Calculated properties

With r²SCAN, we obtain for AgPdRhO₄ (space group Imma, No. 74) a root-mean-square displacement of silver atoms along a at 298 K of 0.105 Å, a square root of the b-axis mean-square displacement of Ag at 298 K of 0.107 Å, an rms displacement of Ag along c at 298 K of 0.104 Å, a root-mean-square displacement of palladium atoms along a at 298 K of 0.067 Å, a square root of the b-axis mean-square displacement of Pd at 298 K of 0.074 Å and an rms displacement of Pd along c at 298 K of 0.065 Å.